Computed values

According to r2SCAN-D4/SMD//B3LYP-D4, the aqueous cleavage of the Si-H bond of Si(OH)3-H by HF (3 further explicit waters, etchant at 1 mol/L, associative path) (remark: this method missed its lab check; the change with temperature is unreliable) has a log10 of the Eyring rate per bond in s⁻¹ (80 °C, 1 mol/L of etchant) of 3.9. At the HSE06 level, a Si dangling bond (backed by two Si and one O) with added F near the interface of HfO2 on Si(001) (0.6 Å into the Si from interface 2, the lower (001) face of Si against HfO2) (remark: one site in one model; the site was built around H, so may be tight; a lower structure may be missing; not checked against measurements) shows a binding energy (positive if bound) relative to interstitial F 7.9 Å into the Si (Fermi level at the VBM of Si) of 2.62 eV, a binding energy (positive if bound) relative to interstitial F 7.9 Å into the Si (Fermi level at mid-gap of Si) of 3.50 eV and a binding energy (positive if bound) relative to interstitial F 7.9 Å into the Si (Fermi level at the CBM of Si) of 3.43 eV. At the LAK ΔSCF on r2SCAN geometries level, an O atom (neighbours Ga at 1.78 Å (which has 4 O), Zn at 1.97 Å (4 O), Zn at 1.97 Å (3 O); 2.96 Å from the defect) at an O vacancy holding two H (charge 0; as two H on metals; the missing O was bonded to 2 Ga and 1 Zn; nearest metals Zn at 1.7 Å, Ga at 2.0 Å, Ga at 2.7 Å, Zn at 2.8 Å and Zn at 3.5 Å) in a-InGaZnO<sub>4</sub> (low density, 5.24 g/cc) (remark: not checked against measurements; a learned potential made the glass; includes a lasting rearrangement of the glass) shows a core-level O 1s binding-energy shift (relative to its element's mean in the defect-free film) of 0.23 eV. According to HSE06 on r2SCAN geometries, an In atom (bonded to 6 O; 2.21 Å from the defect) at an O vacancy (charge +2; the missing O was bonded to 2 In and 2 Ga; nearest metals In at 2.2 Å, Ga at 2.4 Å, In at 2.5 Å, Ga at 2.6 Å and Ga at 3.4 Å) in amorphous In-Ga oxide (In:Ga = 3:1) (remark: such values missed their lab check, which had only other elements; a learned potential made the glass; includes a lasting rearrangement of the glass) has a quadrupole coupling C_Q of ¹¹⁵In of -186 MHz. At the RPA on r2SCAN's orbitals level, Cu_i in a-SiCN:H ([H] = 39 at.%) (charge q = +1, average of all cells) (remark: not checked against measurements; the glass is a bond-switching model; from 1 of 4 cells) shows a change from r2SCAN in the barrier to migrate 10 Å from its lowest site of -0.06 eV. According to rev-vdW-DF2, the fragmentation of surface-bound SiClOCH(CH<sub>2</sub>N(CH<sub>3</sub>)<sub>2</sub>)(CH<sub>3</sub>) into SiCl and 1-dimethylamino-2-propanolate (dmap) adsorbates on δ-Ni<sub>2</sub>Si(100) with nickel termination (lattice constants b < a < c) (dmap: 1-dimethylamino-2-propoxide) (remark: not checked against measurements) has a reaction energy (each species adsorbed separately) of 0.42 eV. According to HSE06, an O atom (bonded to 1 Ga at 1.82 Å, 1 Al at 1.82 Å and 1 In at 2.15 Å; 2.6 Å from the defect's centre; 0.2 Å into the amorphous Al2O3 from the interface) at an O vacancy with added N (charge -1; 2.6 Å into the amorphous Al2O3 from the interface) in a stack of all-amorphous Al<sub>2</sub>O<sub>3</sub>-on-InGaZnO<sub>4</sub> stack (remark: one small model of the interface; includes a wider rearrangement of the stack) has an intrinsic-atomic-orbital (IAO) charge of O (ground state) of -0.84 e. According to r2SCAN ΔSCF on r2SCAN+rVV10 geometries, an As atom (bonded to 3 H, and to Ir of the surface) of intact adsorbed AsH3 on (2×2) phase of fcc-site O on Ir(111) at 1/4 ML coverage (adsorbed at a surface density of 0.98 × 10¹⁴ per cm²) (remark: not checked against measurements) has a core-level As 3d5/2 binding-energy shift (relative to As bonded to 3 H in gaseous AsH3, after adding the adsorbate-free surface's work function) of -0.75 eV, an initial-state part of the As 3d5/2 shift (relative to As bonded to 3 H in gaseous AsH3, after adding the adsorbate-free surface's work function) of 2.38 eV and a final-state (screening) part of the As 3d5/2 shift (relative to As bonded to 3 H in gaseous AsH3, after adding the adsorbate-free surface's work function) of -3.13 eV. At the RPBE//r2SCAN+rVV10 level, the etch step *WF2 + *F → WF3(g) (the W is an adatom, and takes F from the terrace) on W(110) with 0.9 F/nm² on the terrace (1.13 nm² supercell) (remark: not checked against measurements; a higher saddle may lie on the way) shows an activation barrier of 0.46 eV and a reverse barrier (from the adsorbed products) of 0.60 eV. At the r2SCAN level, the (111) coherent twin boundary in SiC in F-43m, cubic (rotational twin, free-hole concentration 2×10²⁰ cm⁻³) (remark: not checked against measurements) shows a fault energy of -3.1 mJ/m². According to B2GP-PLYP-D3(BJ)//ωB97X-D3(BJ), the gas-phase ion-pair formation e⁻ + GeF4(OH2) → GeF3(OH2)⁺ + F⁻ + e⁻ (remark: not checked against measurements) has a thermochemical threshold energy at 0 K of 9.52 eV. At the HSE06 level, wurtzite-structure AlN with 33.3% of its cation sites occupied by Ga (σ = 0, single SQS configuration, Al<sub>32</sub>Ga<sub>16</sub>N<sub>48</sub>) (remark: not checked against measurements) shows a lattice constant a of 3.130 Å and a lattice constant c of 5.046 Å. At the HSE06 level, substitutional Al on the Ge site in ordered GeSe<sub>0.75</sub>S<sub>0.25</sub> in P-1, triclinic (ordered alloy, Wyckoff position 2i with 1 S and 2 Se neighbors at an average distance of 2.53 Å) (remark: a charge may not be stable; not checked against measurements) shows a transition level above valence band (+1/0) of 0.68 eV, a transition level below conduction band (+1/0) of 0.79 eV, a transition level above valence band (0/-1) of 0.71 eV and a transition level below conduction band (0/-1) of 0.75 eV. According to TASK, an O vacancy with added 2 H near the interface of amorphous HfO2 on amorphous InGaZnO4 (6.3 Å into the amorphous InGaZnO4 from interface 1) (remark: one site in one model; the glass itself may hold the carrier; the passivant doesn't stay bonded at the defect; a nearby site is lower; a lower state of another sort isn't counted; includes a wider rearrangement of the stack; the same calculation in HSE06 missed its lab check) has a transition level above valence band of amorphous InGaZnO4 (+4/+2) of 1.83 eV. At the B2GP-PLYP-D3(BJ)//ωB97X-D3(BJ) level, the gas-phase ion-pair process e⁻ + AlH<sub>2</sub>(NCO) → AlH<sub>2</sub>⁺ + NCO⁻ + e⁻ (remark: not checked against measurements) shows a thermochemical threshold energy at 0 K of 8.90 eV. According to CCSD(T)//ωB97X-D3(BJ), the gas-phase electron-impact dissociative ionization ScOF + e⁻ → F⁺ + ScO + 2e⁻ (remark: not checked against measurements) has a thermochemical threshold energy at 0 K of 23.37 eV. At the optB88-vdW//r2SCAN+rVV10 level, the reaction O-H* + InMe3 → O-InMe2* + CH4 (InMe3 = trimethylindium) on non-crystalline HfO<sub>2</sub> with 6.7 surface OH groups per square nanometer (surface cell area 1.19 nm²) (remark: not checked against measurements; one patch of a glass that a learned potential made) shows a reaction energy (from the separated reactants to the adsorbed products) of -1.99 eV, a reaction energy (from the separated reactants to the separated products) of -1.85 eV and a desorption energy of the gaseous product of 0.14 eV. At the ωB97M-V//ωB97X-D3(BJ) level, the initial complex formed between SiBr<sub>4</sub> and N<sub>2</sub>H<sub>4</sub> in the gas phase before protolytic cleavage to SiBr<sub>3</sub>NHNH<sub>2</sub> and HBr (multiplicity: singlet) (remark: not checked against measurements) shows an enthalpy at 298 K relative to the separated reactants of -28.4 kJ/mol. According to rev-vdW-DF2//r2SCAN+rVV10, the reaction Mo(CO)6 → MoC6O6(NH2)* (in which the surface's Si-N bond parts, with what it took from the surface in brackets) at a full inhibitor layer of benzenethiol (bound by PhSH + NH2* → C6H5S* + NH3; 3.4 per nm²) on amorphous Si<sub>3</sub>N<sub>4</sub> film surface with NH<sub>2</sub> and NH site densities of 4.3 and 4.3 nm⁻², respectively (surface cell area 1.16 nm²) (remark: not checked against measurements; its edge-sharing tetrahedra may be unusually reactive; one patch of a glass that a learned potential made; the slab has a lower form) has a transition-state energy (relative to the separated reactants) of 2.61 eV, an activation barrier (from the adsorbed state) of 2.98 eV, a shift of the transition-state energy by the inhibitor (inhibited less uninhibited surface, each at its best site) of 1.57 eV and a reaction energy (from the separated reactants to the adsorbed products) of 0.99 eV. According to r2SCAN+rVV10, a 3-atom gold nucleus on the clean AlN(10-10) surface (minimum-energy surface-parallel geometry) has a shortest Au-Au distance within the cluster of 2.58 Å, a shortest distance to a surface N atom of 2.13 Å, a net Bader charge on the cluster of -0.96 e, a net Hirshfeld spin moment on the cluster of 0.6 μB and an adhesion energy against the free cluster frozen in this shape (positive if bound) of 5.86 eV. According to PBEsol ΔSCF on r2SCAN+rVV10 geometries, an N atom (bonded to 2 C and Al; one of 3 alike) of intact adsorbed Al(NMe2)3 on (2×2)-O/Ru(0001) (0.25 ML, hcp hollow) (adsorbed at a surface density of 0.99 × 10¹⁴ per cm²) (remark: not checked against measurements) has a core-level N 1s binding-energy shift (relative to N bonded to 2 C and Al in gaseous Al(NMe2)3, after adding the adsorbate-free surface's work function) of -0.48 eV. According to r2SCAN-D4//ωB97X-D3(BJ), the gas-phase dissociative ionization e⁻ + MeSO3H → CH2SO2OH + H⁺ + 2 e⁻ (parent molecule: methanesulfonic acid) (remark: not checked against measurements) has a thermochemical threshold energy at 0 K of 17.82 eV. According to r2SCAN+SOC + Boltzmann transport with a constant relaxation time, Sr<sub>2</sub>Bi<sub>3</sub> in Pnna, orthorhombic (r²SCAN geometry, cell setting with c < b < a) (remark: the same calculation in r2SCAN missed its lab check on Hall coefficients for a constant mean free path; without dispersion, so weakly bound layers or chains may lie too far apart; so anisotropic that a polycrystal's value can lie far from the mean) has an ordinary weak-field Hall coefficient at 295 K (negative if electron-like) (field along a) of 5.92 ×10⁻¹⁰ m³/C, an ordinary weak-field Hall coefficient at 295 K (negative if electron-like) (field along b) of -21.8 ×10⁻¹⁰ m³/C, an ordinary weak-field Hall coefficient at 295 K (negative if electron-like) (field along c) of -19.9 ×10⁻¹⁰ m³/C and an ordinary weak-field Hall coefficient at 295 K (negative if electron-like) (averaged over directions) of -11.9 ×10⁻¹⁰ m³/C. At the DD-PBE0 on HSE06 geometries level, Al at a substitutional site adjacent to Fe in an interstitial position in diamond cubic Si (charge 0, spin 3/2, about Cs symmetry, nucleus: Si with 4 Si at 2.36 to 2.42 Å and 1 Fe at 2.72 Å, 2.72 Å from the atom with the most spin, mean of 2 alike) shows a net spin on the atom (in its Voronoi cell) of 0.018 electrons. According to transition-state theory on r2SCAN+rVV10 (no better than guessing on published processes), the initial uptake of Mo(CO)6 after the inhibitor trichloro(propyl)silane (100 Pa; a layer with a one-molecule gap in each cell wherever it stays) on uncovered W(110) vs. NH<sub>2</sub>/NH-terminated amorphous Si<sub>3</sub>N<sub>4</sub> (4.3 and 4.3 per nm² respectively) (under 10 Pa of precursor) (remark: this method missed its lab check on sticking probabilities; first steps on ideal surfaces, not a film's selectivity; one patch of a glass that a learned potential made; the slab has a lower form; this approach missed its lab check on selectivity; uptake on Si3N4 may be too low; uptake on W(110) is rough) has a log10 of the uptake rate on W(110) over that on Si3N4 (150 °C) of 21.4 and a log10 of the uptake rate on W(110) over that on Si3N4 (250 °C) of 18.1. According to PBEsol ΔSCF on r2SCAN+rVV10 geometries, a surface Cu atom (bonded to 9 Cu, and to Br and Zr of the adsorbate; 0.1 Å above the adsorbate-free surface's top heavy atom; one of 2 alike) beside intact adsorbed ZrBr4 on bare Cu(111) slab (adsorbed at a surface density of 1.14 × 10¹⁴ per cm²) (remark: its lab check passed, but had no case like this) has a core-level Cu 2p3/2 binding energy (from the Fermi level, calibrated to one measured line) of 932.64 eV and a core-level Cu 2p3/2 binding-energy shift (relative to the substrate's own line) of -0.17 eV. According to HSE06, Ti on Sn's site in rutile SnO2 in P42/mnm (charge +1, spin 1/2, about C2v symmetry, nucleus: Sn with 6 O at 2.05 to 2.09 Å, 4.83 Å from the atom with the most spin, mean of 4 alike) (remark: the isotropic part lacks core polarization) has an isotropic ¹¹⁹Sn hyperfine coupling a of 13.5 MHz and an axial ¹¹⁹Sn hyperfine coupling b (A∥ = a + 2b) of -0.68 MHz. According to PBE0-D3(BJ)/SMD//B3LYP-D4, the aqueous cleavage of the Si-O bond of Si(OH)2F-OSi(OH)3 (a cluster model of SiO2) by water (helped by NH3) (3 further explicit waters, etchant at 1 mol/L, associative path) (remark: this method missed its lab check) has a Gibbs energy barrier at 25 °C (largest rise from the reactants or any minimum reached first) of 49.4 kJ/mol and a log10 of the Eyring rate per bond in s⁻¹ (25 °C, 1 mol/L of etchant) of 4.1. According to TASK on r2SCAN geometries, 3C-SiC (F-43m) at a substitutional Ga doping level of 7.6×10²⁰/cm³ (1.56% of Si sites) (periodically doped with neutral impurities, r2SCAN cell parameters from before doping, excluding SOC) (remark: not checked against measurements) has a shift on doping of the lowest level into which the valence band edge splits of -0.325 eV, a spectral weight of the lowest level into which the valence band edge splits of 16 %, a shift on doping of the second-lowest level into which the valence band edge splits of 0.108 eV and a spectral weight of the second-lowest level into which the valence band edge splits of 83 %. According to ωB97M-V//r2SCAN+rVV10, the reaction Cr* + HCOOH(g) → Cr(HCOO)* + H* (on O) at a top Cr atom (originally bonded to 5 O) on Cr<sub>2</sub>O<sub>3</sub>(01-12) at zero adsorbate coverage (1.32 nm² supercell) (remark: not checked against measurements) has a reaction energy of the ligand's uptake of -2.78 eV. At the r2SCAN+rVV10 level, a freestanding ZnO thin film with (0001) orientation and 5 cation layers derived from the wurtzite structure (P63mc) (bare, faces named by its polarization as cut) (remark: not checked against measurements; the film left that phase as it relaxed, and what it became depends on the search) shows a mean bond length of O bound to 3 cations (at the polarization's negative face) of 1.87 Å and a mean Bader charge of O bound to 3 cations (at the polarization's negative face) of -1.26 e. According to harmonic transition-state theory on RPBE//rev-vdW-DF2, the reaction C2H4* → 2 CH2* on Si/Ti-terminated Ti5Si3(0001) (remark: its magnetic state may differ from rev-vdW-DF2's; the program warned about an electronic state) has a log10 of the forward rate constant in s⁻¹ (200 °C) of -0.3, a log10 of the forward rate constant in s⁻¹ (300 °C) of 2.1, a log10 of the forward rate constant in s⁻¹ (400 °C) of 3.8, a log10 of the backward rate constant in s⁻¹ (300 °C, per site at unit coverages) of -1.8 and a log10 of the reaction probability per collision from the gas (300 °C) of -5.6.